Computed values

Q: What does GGA-PBEsol give for a 6-atom Au cluster on Al(111) (unreacted with the surface) (remark: the same calculation in r2SCAN+rVV10 missed its lab check; a larger cell may hold a lower, longer shape)?
A: The energy of the heaped or upright form less the flat-lying form is 0.49 eV.

Task: estimate the HSE06+D3(BJ)//r2SCAN+rVV10 result for Cu_6 on 2D hexagonal BN (monolayer) (unreacted with the surface) (remark: the same calculation in r2SCAN+rVV10 missed its lab check; the flat form isn't level).
Answer: energy of the heaped or upright form less the flat-lying form -0.09 eV

Task: estimate the HSE06+D3(BJ)//r2SCAN+rVV10 result for a 4-atom Al cluster on Si(111), with one H on each top Si atom (unreacted with the surface) (remark: the same calculation in r2SCAN+rVV10 missed its lab check; rests on an intact structure that is metastable against reacting with the surface; the flat form may be barely stable, or a saddle; the heaped form may be barely stable, or a saddle; the flat form isn't level).
Answer: energy of the heaped or upright form less the flat-lying form 0.39 eV

Task: estimate the GGA-PBEsol result for copper cluster (n = 5) on a bare TaN(100) substrate in the distorted cubic phase (unreacted with the surface) (remark: the same calculation in r2SCAN+rVV10 missed its lab check; a soft, vacancy-free slab, unlike the real crystal; the flat form isn't level).
Answer: energy of the heaped or upright form less the flat-lying form -0.01 eV